We ran HSE06 on r²SCAN geometries on Ce-doped β-Ga2O3 (C2/m, 4.17% of Ga sites substituted, 1.6×10²¹ cm⁻³) (charge-neutral periodic doping, site bonded to 6 oxygen atoms, cell fixed to the undoped r2SCAN lattice, dopant site symmetry m, no spin-orbit interaction) (remark: not checked against measurements) and found that its energy shift of the top of the valence band on doping, with the cores of the host atoms lined up is 0.001 eV, its Bloch spectral weight of the VB edge is 83 %, its Ce-projected weight of the valence-band edge is 0.7 %, its VBM spin splitting (minority − majority) is 0.001 eV, its conduction-band shift ΔE_c relative to the undoped crystal, aligned at the host cores is 0.169 eV and its conduction-band-edge spectral weight after doping is 90 %.
When SiGe (F-43m) with Ga on 3.7% of the Ge sites (8.7×10²⁰ cm⁻³) (ordered alloy, periodic array of neutral dopants, at the undoped r2SCAN lattice, no spin-orbit coupling) is calculated with LAK on r²SCAN geometries (remark: not checked against measurements), the energy shift of the top of the valence band on doping, with the cores of the host atoms lined up is 0.137 eV, the Bloch spectral weight of the VB edge is 95 %, the Ga-projected weight of the valence-band edge is 5.1 %, the conduction-band shift ΔE_c relative to the undoped crystal, aligned at the host cores is 0.068 eV, the conduction-band-edge spectral weight after doping is 99 % and the Ga contribution to the conduction band minimum is 1.2 %.
When Br-doped β-Ga2O3 (C2/m, 5.56% of O sites substituted, 3.2×10²¹ cm⁻³) (periodic array of neutral dopants, site beside 3 Ga (1 of them tetrahedral), at the undoped r2SCAN lattice, no spin-orbit coupling) is calculated with DFT (r2SCAN) (remark: not checked against measurements; forms that distort the whole host were lower), the energy shift of the top of the valence band on doping, with the cores of the host atoms lined up is 0.260 eV, the Bloch spectral weight of the VB edge is 63 %, the Br-projected weight of the valence-band edge is 23 %, the conduction-band shift ΔE_c relative to the undoped crystal, aligned at the host cores is -0.026 eV, the conduction-band-edge spectral weight after doping is 91 % and the Br contribution to the conduction band minimum is 1.9 %.
When β-Ga2O3:Sn (C2/m, [Sn] = 6.3×10²⁰ cm⁻³, on 1.67% of Ga sites) (charge-neutral periodic doping, site bonded to 6 oxygen atoms, cell fixed to the undoped r2SCAN lattice, dopant site symmetry m, no spin-orbit interaction) is calculated with DFT (r2SCAN) (remark: not checked against measurements), the energy shift of the top of the valence band on doping, with the cores of the host atoms lined up is -0.026 eV, the Bloch spectral weight of the VB edge is 98 %, the Sn-projected weight of the valence-band edge is 0.0 %, the conduction-band shift ΔE_c relative to the undoped crystal, aligned at the host cores is -0.070 eV, the conduction-band-edge spectral weight after doping is 99 % and the Sn contribution to the conduction band minimum is 2.3 %.
We ran LAK on r²SCAN geometries on GaAs (F-43m) with Ge on 3.12% of the Ga sites (6.9×10²⁰ cm⁻³) (periodic array of neutral dopants, at the undoped r2SCAN lattice, no spin-orbit coupling) (remark: not checked against measurements) and found that its energy shift of the top of the valence band on doping, with the cores of the host atoms lined up is -0.035 eV, its Bloch spectral weight of the VB edge is 100 % and its Ge-projected weight of the valence-band edge is 0.6 %.
We ran TASK on r²SCAN geometries on heavily oxygen-doped GaN (P63mc, 6.25% of the nitrogen replaced, 2.7×10²¹ dopant atoms/cm³) (non-SOC calculation, ordered array of neutral impurities, host at its undoped r2SCAN lattice constants) (remark: not checked against measurements) and found that its energy shift of the top of the valence band on doping, with the cores of the host atoms lined up is -0.100 eV, its Bloch spectral weight of the VB edge is 90 %, its O-projected weight of the valence-band edge is 0.6 %, its conduction-band shift ΔE_c relative to the undoped crystal, aligned at the host cores is -0.478 eV, its conduction-band-edge spectral weight after doping is 91 % and its O contribution to the conduction band minimum is 5.8 %.
When Sn-substituted InAs (F-43m, In-site dopant fraction 6.25%, dopant concentration 1.1×10²¹ cm⁻³) (periodically repeated neutral impurity, at the pure host's r2SCAN+rVV10 lattice constants, SOC not included) is calculated with LAK on r²SCAN geometries (remark: not checked against measurements), the energy shift of the top of the valence band on doping, with the cores of the host atoms lined up is -0.068 eV, the Bloch spectral weight of the VB edge is 99 %, the Sn-projected weight of the valence-band edge is 1.1 %, the conduction-band shift ΔE_c relative to the undoped crystal, aligned at the host cores is -0.170 eV, the conduction-band-edge spectral weight after doping is 96 % and the Sn contribution to the conduction band minimum is 4.8 %.
We ran DFT (r2SCAN) on InAs (F-43m) with Ge on 6.25% of the As sites (1.1×10²¹ cm⁻³) (periodic array of neutral dopants, at the undoped r2SCAN+rVV10 lattice, no spin-orbit coupling) (remark: not checked against measurements) and found that its energy shift of the top of the valence band on doping, with the cores of the host atoms lined up is 0.186 eV, its Bloch spectral weight of the VB edge is 92 %, its Ge-projected weight of the valence-band edge is 9.8 %, its conduction-band shift ΔE_c relative to the undoped crystal, aligned at the host cores is 0.149 eV, its conduction-band-edge spectral weight after doping is 98 % and its Ge contribution to the conduction band minimum is 2.9 %.
We ran LAK on r²SCAN geometries on 0.463 at.% B-substituted Ge (Fd-3m, impurity density 2.0×10²⁰ cm⁻³) (neutral dopants on a regular lattice, r2SCAN cell of the dopant-free crystal, SOC off, L valley used for the CBM) (remark: not checked against measurements) and found that its energy shift of the top of the valence band on doping, with the cores of the host atoms lined up is 0.020 eV, its Bloch spectral weight of the VB edge is 100 %, its B-projected weight of the valence-band edge is 0.5 %, its conduction-band shift ΔE_c relative to the undoped crystal, aligned at the host cores is 0.008 eV, its conduction-band-edge spectral weight after doping is 100 % and its B contribution to the conduction band minimum is 0.3 %.
We ran DFT (r2SCAN) on β-Ga2O3:Ta (C2/m, [Ta] = 9.5×10²⁰ cm⁻³, on 2.5% of Ga sites) (charge-neutral periodic doping, site bonded to 6 oxygen atoms, cell fixed to the undoped r2SCAN lattice, no spin-orbit interaction) (remark: not checked against measurements) and found that its energy shift of the top of the valence band on doping, with the cores of the host atoms lined up is -0.046 eV, its Bloch spectral weight of the VB edge is 96 %, its Ta-projected weight of the valence-band edge is 0.0 %, its VBM spin splitting (minority − majority) is 0.001 eV, its conduction-band shift ΔE_c relative to the undoped crystal, aligned at the host cores is 0.004 eV and its conduction-band-edge spectral weight after doping is 93 %.
When SiGe (F-43m) with Sn on 1.56% of the Si sites (3.7×10²⁰ cm⁻³) (ordered alloy, periodic array of neutral dopants, at the undoped r2SCAN lattice, no spin-orbit coupling) is calculated with DFT (r2SCAN) (remark: not checked against measurements), the energy shift of the top of the valence band on doping, with the cores of the host atoms lined up is 0.018 eV, the Bloch spectral weight of the VB edge is 99 %, the Sn-projected weight of the valence-band edge is 1.8 %, the conduction-band shift ΔE_c relative to the undoped crystal, aligned at the host cores is 0.001 eV, the conduction-band-edge spectral weight after doping is 99 % and the Sn contribution to the conduction band minimum is 0.9 %.
We ran LAK on r²SCAN geometries on 0.463 at.% As-substituted Si (Fd-3m, impurity density 2.3×10²⁰ cm⁻³) (non-SOC calculation, ordered array of neutral impurities, host at its undoped r2SCAN lattice constants) (remark: not checked against measurements) and found that its energy shift of the top of the valence band on doping, with the cores of the host atoms lined up is -0.015 eV, its Bloch spectral weight of the VB edge is 99 %, its As-projected weight of the valence-band edge is 0.4 %, its conduction-band shift ΔE_c relative to the undoped crystal, aligned at the host cores is -0.028 eV, its conduction-band-edge spectral weight after doping is 97 % and its As contribution to the conduction band minimum is 1.7 %.
We ran LAK on r²SCAN geometries on InGaZnO4 (R3m) with Be on 11.1% of the Zn sites (1.4×10²¹ cm⁻³) (crystal with Ga and Zn in separate layers, periodic array of neutral dopants, at the undoped r2SCAN lattice, no spin-orbit coupling) (remark: not checked against measurements) and found that its energy shift of the top of the valence band on doping, with the cores of the host atoms lined up is -0.073 eV, its Bloch spectral weight of the VB edge is 82 %, its Be-projected weight of the valence-band edge is 0.1 %, its conduction-band shift ΔE_c relative to the undoped crystal, aligned at the host cores is 0.010 eV, its conduction-band-edge spectral weight after doping is 100 % and its Be contribution to the conduction band minimum is 0.6 %.
When Si3Ge (space group P-4m2) with 12.5% of the Ge atoms replaced by In (1.5×10²¹ cm⁻³) (ordered-alloy model without spin-orbit coupling, periodic arrangement of neutral dopant atoms, undoped bulk r2SCAN cell dimensions) is calculated with LAK on r²SCAN geometries (remark: not checked against measurements), the energy shift of the top of the valence band on doping, with the cores of the host atoms lined up is 0.312 eV, the Bloch spectral weight of the VB edge is 84 %, the In-projected weight of the valence-band edge is 11 %, the conduction-band shift ΔE_c relative to the undoped crystal, aligned at the host cores is 0.114 eV, the conduction-band-edge spectral weight after doping is 96 % and the In contribution to the conduction band minimum is 4.9 %.
When O-substituted GaAs (F-43m, As-site dopant fraction 6.25%, dopant concentration 1.4×10²¹ cm⁻³) (non-SOC calculation, ordered array of neutral impurities, host at its undoped r2SCAN lattice constants) is calculated with TASK on r²SCAN geometries (remark: not checked against measurements; its carriers are neither clearly free nor bound), the energy shift of the top of the valence band on doping, with the cores of the host atoms lined up is -0.155 eV, the Bloch spectral weight of the VB edge is 85 % and the O-projected weight of the valence-band edge is 2.0 %.
When In2O3 (Ia-3) with Ti on 6.25% of the In sites (1.9×10²¹ cm⁻³) (periodic array of neutral dopants, site beside 6 O, at the undoped r2SCAN lattice, site symmetry 2, no spin-orbit coupling) is calculated with DFT (r2SCAN) (remark: not checked against measurements; another form is close in energy, and other methods may prefer it), the energy shift of the top of the valence band on doping, with the cores of the host atoms lined up is -0.062 eV, the Bloch spectral weight of the VB edge is 86 %, the Ti-projected weight of the valence-band edge is 0.2 %, the conduction-band shift ΔE_c relative to the undoped crystal, aligned at the host cores is 0.104 eV, the conduction-band-edge spectral weight after doping is 96 % and the Ti contribution to the conduction band minimum is 1.0 %.
When S-substituted GaAs (F-43m, As-site dopant fraction 6.25%, dopant concentration 1.4×10²¹ cm⁻³) (non-SOC calculation, ordered array of neutral impurities, host at its undoped r2SCAN lattice constants) is calculated with TASK on r²SCAN geometries (remark: not checked against measurements), the energy shift of the top of the valence band on doping, with the cores of the host atoms lined up is -0.152 eV, the Bloch spectral weight of the VB edge is 95 %, the S-projected weight of the valence-band edge is 2.5 %, the conduction-band shift ΔE_c relative to the undoped crystal, aligned at the host cores is -0.248 eV, the conduction-band-edge spectral weight after doping is 94 % and the S contribution to the conduction band minimum is 4.1 %.
We ran DFT (r2SCAN) on rhombohedral InGaZnO4 (R3m) with Ge substituting for 25% of the Ga (3.1×10²¹ dopants per cm³) (gallium and zinc occupying different crystal layers, neutral dopant superlattice, r2SCAN cell parameters of the undoped host, SOC excluded) (remark: not checked against measurements) and found that its energy shift of the top of the valence band on doping, with the cores of the host atoms lined up is -0.128 eV, its Bloch spectral weight of the VB edge is 98 %, its Ge-projected weight of the valence-band edge is 0.2 %, its conduction-band shift ΔE_c relative to the undoped crystal, aligned at the host cores is -0.306 eV, its conduction-band-edge spectral weight after doping is 97 % and its Ge contribution to the conduction band minimum is 7.8 %.
We ran TASK on r²SCAN geometries on SnO2 (P42/mnm) with Hf on 6.25% of the Sn sites (1.7×10²¹ cm⁻³) (periodic array of neutral dopants, at the undoped r2SCAN lattice, no spin-orbit coupling) (remark: not checked against measurements) and found that its energy shift of the top of the valence band on doping, with the cores of the host atoms lined up is -0.001 eV, its Bloch spectral weight of the VB edge is 100 %, its Hf-projected weight of the valence-band edge is 0.0 %, its conduction-band shift ΔE_c relative to the undoped crystal, aligned at the host cores is 0.242 eV, its conduction-band-edge spectral weight after doping is 94 % and its Hf contribution to the conduction band minimum is 1.2 %.
When heavily Cl-doped In2O3 (Ia-3) with 2.08% substitution on the O sublattice (9.5×10²⁰ cm⁻³) (non-SOC calculation, ordered array of neutral impurities, host at its undoped r2SCAN lattice constants) is calculated with HSE06 on r²SCAN geometries (remark: not checked against measurements), the energy shift of the top of the valence band on doping, with the cores of the host atoms lined up is -0.035 eV, the Bloch spectral weight of the VB edge is 97 %, the Cl-projected weight of the valence-band edge is 0.7 %, the conduction-band shift ΔE_c relative to the undoped crystal, aligned at the host cores is -0.107 eV, the conduction-band-edge spectral weight after doping is 99 % and the Cl contribution to the conduction band minimum is 0.9 %.
We ran LAK on r²SCAN geometries on rhombohedral InGaZnO4 (R3m) with Sc substituting for 25% of the Ga (3.1×10²¹ dopants per cm³) (gallium and zinc occupying different crystal layers, neutral dopant superlattice, r2SCAN cell parameters of the undoped host, SOC excluded) (remark: not checked against measurements) and found that its energy shift of the top of the valence band on doping, with the cores of the host atoms lined up is -0.005 eV, its Bloch spectral weight of the VB edge is 98 %, its Sc-projected weight of the valence-band edge is 0.6 %, its conduction-band shift ΔE_c relative to the undoped crystal, aligned at the host cores is 0.241 eV, its conduction-band-edge spectral weight after doping is 93 % and its Sc contribution to the conduction band minimum is 1.7 %.
When Ge-doped β-Ga2O3 (C2/m, 8.33% of Ga sites substituted, 3.2×10²¹ cm⁻³) (charge-neutral periodic doping, site bonded to 4 oxygen atoms, cell fixed to the undoped r2SCAN lattice, dopant site symmetry m, no spin-orbit interaction) is calculated with HSE06 on r²SCAN geometries (remark: not checked against measurements; another form is close in energy, and other methods may prefer it), the energy shift of the top of the valence band on doping, with the cores of the host atoms lined up is -0.100 eV, the Bloch spectral weight of the VB edge is 95 %, the Ge-projected weight of the valence-band edge is 0.1 %, the conduction-band shift ΔE_c relative to the undoped crystal, aligned at the host cores is -0.647 eV, the conduction-band-edge spectral weight after doping is 93 % and the Ge contribution to the conduction band minimum is 12 %.
When silicon-doped GaAs (F-43m) with a dopant concentration of 6.9×10²⁰ atoms/cm³ (3.12% of the arsenic replaced) (non-SOC calculation, ordered array of neutral impurities, host at its undoped r2SCAN lattice constants) is calculated with HSE06 on r²SCAN geometries (remark: not checked against measurements), the energy shift of the top of the valence band on doping, with the cores of the host atoms lined up is 0.121 eV, the Bloch spectral weight of the VB edge is 97 %, the Si-projected weight of the valence-band edge is 3.5 %, the conduction-band shift ΔE_c relative to the undoped crystal, aligned at the host cores is 0.086 eV, the conduction-band-edge spectral weight after doping is 95 % and the Si contribution to the conduction band minimum is 0.7 %.
We ran HSE06 on r²SCAN geometries on 3C-SiC (space group F-43m) doped with 3.0×10²¹ cm⁻³ Al occupying 6.25% of the Si sites (non-SOC calculation, ordered array of neutral impurities, host at its undoped r2SCAN lattice constants) (remark: not checked against measurements) and found that its energy shift of the top of the valence band on doping, with the cores of the host atoms lined up is 0.236 eV, its Bloch spectral weight of the VB edge is 92 %, its Al-projected weight of the valence-band edge is 3.2 %, its conduction-band shift ΔE_c relative to the undoped crystal, aligned at the host cores is 0.139 eV, its conduction-band-edge spectral weight after doping is 99 % and its Al contribution to the conduction band minimum is 3.3 %.
When silicon-doped InP (F-43m) with a dopant concentration of 7.3×10²⁰ atoms/cm³ (3.7% of the indium replaced) (periodically repeated neutral impurity, at the pure host's r2SCAN+rVV10 lattice constants, SOC not included) is calculated with LAK on r²SCAN geometries (remark: not checked against measurements), the energy shift of the top of the valence band on doping, with the cores of the host atoms lined up is -0.053 eV, the Bloch spectral weight of the VB edge is 96 %, the Si-projected weight of the valence-band edge is 0.3 %, the conduction-band shift ΔE_c relative to the undoped crystal, aligned at the host cores is -0.244 eV, the conduction-band-edge spectral weight after doping is 73 % and the Si contribution to the conduction band minimum is 7.2 %.
We ran HSE06 on r²SCAN geometries on P63mc 4H-SiC with 2.08% In occupancy of the C sublattice (1.0×10²¹ cm⁻³) (periodically repeated neutral dopants, h site coordinated by 4 Si, r2SCAN lattice constants of the pristine host, site symmetry 3m, no SOC) (remark: not checked against measurements; another form is close in energy, and other methods may prefer it) and found that its energy shift of the top of the valence band on doping, with the cores of the host atoms lined up is -0.180 eV, its Bloch spectral weight of the VB edge is 78 %, its In-projected weight of the valence-band edge is 1.3 %, its VBM spin splitting (minority − majority) is 0.023 eV, its conduction-band shift ΔE_c relative to the undoped crystal, aligned at the host cores is 0.012 eV and its conduction-band-edge spectral weight after doping is 93 %.
When 3C-SiC (F-43m) with N on 3.12% of the C sites (1.5×10²¹ cm⁻³) (periodic array of neutral dopants, at the undoped r2SCAN lattice, no spin-orbit coupling) is calculated with TASK on r²SCAN geometries (remark: not checked against measurements), the energy shift of the top of the valence band on doping, with the cores of the host atoms lined up is -0.083 eV, the Bloch spectral weight of the VB edge is 98 %, the N-projected weight of the valence-band edge is 1.1 %, the conduction-band shift ΔE_c relative to the undoped crystal, aligned at the host cores is -0.095 eV, the conduction-band-edge spectral weight after doping is 99 % and the N contribution to the conduction band minimum is 1.3 %.
We ran DFT (r2SCAN) on InGaZnO4 (R3m) with Sb on 25% of the In sites (3.1×10²¹ cm⁻³) (crystal with Ga and Zn in separate layers, periodic array of neutral dopants, at the undoped r2SCAN lattice, no spin-orbit coupling) (remark: not checked against measurements) and found that its energy shift of the top of the valence band on doping, with the cores of the host atoms lined up is -0.004 eV, its Bloch spectral weight of the VB edge is 99 % and its Sb-projected weight of the valence-band edge is 0.1 %.
When magnesium-doped GaAs (F-43m) with a dopant concentration of 6.9×10²⁰ atoms/cm³ (3.12% of the gallium replaced) (non-SOC calculation, ordered array of neutral impurities, host at its undoped r2SCAN lattice constants) is calculated with HSE06 on r²SCAN geometries (remark: not checked against measurements), the energy shift of the top of the valence band on doping, with the cores of the host atoms lined up is 0.073 eV, the Bloch spectral weight of the VB edge is 98 %, the Mg-projected weight of the valence-band edge is 0.4 %, the conduction-band shift ΔE_c relative to the undoped crystal, aligned at the host cores is 0.069 eV, the conduction-band-edge spectral weight after doping is 93 % and the Mg contribution to the conduction band minimum is 0.1 %.